DFT results

Task: estimate the DFT (r2SCAN) result for Pmc2₁ MgZnO2 with an Mo-for-Zn substitution level of 3.12% (6.6×10²⁰ cm⁻³) (ordered alloy, periodic array of neutral dopants, at the undoped r2SCAN lattice, site symmetry 1, no spin-orbit coupling) (remark: not checked against measurements; another form is close in energy, and other methods may prefer it).
Answer: mean energy of the second-lowest majority-spin molybdenum d level in the conduction band above the valence band maximum 3.81 eV, minimum energy of the second-lowest majority-spin Mo d band within the conduction band, measured from the valence-band edge 3.74 eV, top of the second-lowest majority-spin Mo d level in the conduction band above the valence band edge 3.89 eV, filling of the second majority-spin Mo d level counted up from the lowest, in the conduction band 0.0 % and on-site Mo contribution to the second-lowest majority-channel Mo d state in the conduction band 64 %